molybdenum mononitride (P63/mmc, No. 194) by HSE06 → mean density of states in a window of roughly ±0.2 eV centred on EF 0.284 states/eV per atom
Zr3In2Ga (P4/mmm), -2.25% uniaxial strain along [100], other dimensions held by HSE06 → mean density of states in a window of roughly ±0.2 eV centred on EF 0.542 states/eV per atom, strain energy 7.129 meV/atom, stress along the uniaxial loading direction (positive for tension) -5.015 GPa
CoAu2Ni2 (I4mm, No. 107) by HSE06 → mean density of states in a window of roughly ±0.2 eV centred on EF 0.221 states/eV per atom, spin polarization P close to the Fermi level -19.92 %, largest local spin magnetic moment μ_spin 1.910 μ_B
Cr6SnP (Pm-3, No. 200) by AM05 → mean density of states in a window of roughly ±0.2 eV centred on EF 0.854 states/eV per atom
Ga4Bi3N (Pm-3m, No. 221) by LAK → mean density of states in a window of roughly ±0.2 eV centred on EF 0.748 states/eV per atom
Ti2Te3 (R-3, No. 148) by AM05 → mean density of states in a window of roughly ±0.2 eV centred on EF 0.689 states/eV per atom
Mn3CoPd2 (P4/mmm, No. 123) by GGA-PBEsol → mean density of states in a window of roughly ±0.2 eV centred on EF 0.589 states/eV per atom, spin polarization P close to the Fermi level 9.56 %, largest local spin magnetic moment μ_spin 3.852 μ_B, E_MAE (easy axis > 0) 0.046 meV/atom, MCA energy density (+ easy axis, − easy plane) 0.555 MJ/m³, element-resolved orbital moment for the most magnetic element 0.008 μ_B
Mg2HfZrIr2Ga2 (P-4m2) by revTPSS → mean density of states in a window of roughly ±0.2 eV centred on EF 0.415 states/eV per atom